formula; symmetry; theory; theoretical band gap [eV]
Ni2CoSi6; P-3m1; HSE06; 0.0
RhPtNi2Ge2; P4mm; GGA-PBEsol; 0.0